Compound, Space group, System, Functional, Remark, Result
triclinic ordered Zn0.8Hg0.2Se0.2Te0.8, "P1, no. 1", -, MGGAC, -, calculated smallest direct gap 2.027 eV
BaAuSn, P63/mmc, -, LDA (VWN), doubtful: it includes the strain energy of another functional's geometry, energy relative to the P-6m2 structure 22.40 meV/atom
pyrochlore lanthanum stannate, -, under +2.25% shear between [001] and [110], DFT-HSE06, -, mean distance to the nearest neighbour 2.136 Å; shortest distance from La to its first shell of neighbours 2.307 Å; longest distance from La to its first shell of neighbours 2.652 Å
Ca2Zr2S3O3, Fmm2, -, DFT-r2SCAN, -, hole mass (harmonic mean over directions) 0.814 m_e